DFT results

wurtzite Al0.67Sc0.33N(0001) film sandwiched between two Pt(111) electrodes under short-circuit boundary conditions, 8 cation planes thick, ordered alloy with zigzag chains of the rarer cation, fcc Pt strained to fit the film, abrupt single-domain model, polarized from bottom to top, with one added H atom in the top electrode, one per 55 Å², neutral cell, planes counted from the interface that the polarization points away from by r2SCAN+rVV10 (remark: not checked against measurements) → layer-projected DOS at the Fermi energy, cation layer 7 0.0088 per eV per cation, layer-projected DOS at the Fermi energy, cation layer 8 0.016 per eV per cation
a shorted capacitor of polar (Pca21) Hf0.5Zr0.5O2 (001) between Ti-ended TiN(111) electrodes, 8 cation planes thick, ordered alloy, rock-salt TiN strained to fit the film, abrupt single-domain model, polarization counted from cubic fluorite, with 1/2 O removed and 1/2 F added for each outermost cation at its top interface, polarized away from the top interface, planes counted from the interface that the polarization points away from by r2SCAN+rVV10 (remark: not checked against measurements; the film became distorted at an interface) → layer-projected DOS at the Fermi energy, cation layer 7 0.063 per eV per cation, layer-projected DOS at the Fermi energy, cation layer 8 0.34 per eV per cation
short-circuited Mo(110)/ZrO2(001)/Mo(110) capacitor with a polar Pca2_1 film, 8 cation planes thick, bcc Mo strained to fit the film, abrupt single-domain model, polarization counted from cubic fluorite, polarized from bottom to top, with one O moved from the film's outermost layer into the electrode at the top interface, one per 80 Å², neutral cell, planes counted from the interface that the polarization points away from by r2SCAN+rVV10 (remark: not checked against measurements) → layer-projected DOS at the Fermi energy, cation layer 7 0.0095 per eV per cation, layer-projected DOS at the Fermi energy, cation layer 8 0.18 per eV per cation
short-circuited Mo(110)/HfO2(001)/Mo(110) capacitor with a polar Pca2_1 film, 8 cation planes thick, bcc Mo strained to fit the film, abrupt single-domain model, polarization counted from cubic fluorite, polarized from bottom to top, with one O moved from the film's outermost layer into the electrode at the bottom interface, one per 79 Å², neutral cell, planes counted from the interface that the polarization points away from by r2SCAN+rVV10 (remark: not checked against measurements) → layer-projected DOS at the Fermi energy, cation layer 7 0.0079 per eV per cation, layer-projected DOS at the Fermi energy, cation layer 8 0.19 per eV per cation